amorphous InGaZnO$_4$ cooled from the melt at 270 K/ps, In atom (neighbours O at 2.02, 2.07, 2.09, 2.25, 2.31 and 2.52 Å; nearest metal Ga at 3.00 Å; 4.8 Å from the defect) at an O vacancy holding one H (charge 0; as H on metal; the missing O was bonded to 1 In, 1 Ga and 2 Zn; nearest metals Ga at 1.9 Å, Zn at 2.4 Å, Zn at 2.5 Å, In at 2.9 Å and Ga at 3.4 Å) by DFT (r2SCAN) (remark: not checked against measurements; a learned potential made the glass; this method's Ga and In couplings were 30 to 70% too small in two measured radicals; the isotropic part lacks core polarization; this form is never the stable one in HSE06) → A$_{iso}$(¹¹⁵In) -21.4 MHz, weakest principal hyperfine coupling to the indium-115 nucleus -20.5 MHz, principal ¹¹⁵In hyperfine coupling constant of intermediate magnitude -21.7 MHz, ¹¹⁵In hyperfine interaction along the principal axis of strongest coupling -21.9 MHz